Q: What does GGA-PBE give for Cu3BiP2Cl2 in Fmm2?
A: The heat of formation is -0.14 eV atom⁻¹.

Q: What does MACE-MPA-0 (machine-learned potential) give for CaZn2S2Te in Imm2, No. 44?
A: The heat of formation is -0.94 eV atom⁻¹.

Q: What does GGA-PBEsol give for MgCd3Zn2Te6 in P3m1, No. 156?
A: The heat of formation is -0.44 eV atom⁻¹.

Q: What does r²SCAN give for Cu2AgF4 in Cmmm, No. 65 (remark: doubtful: it includes the strain energy of another functional's geometry)?
A: The heat of formation is -1.34 eV atom⁻¹.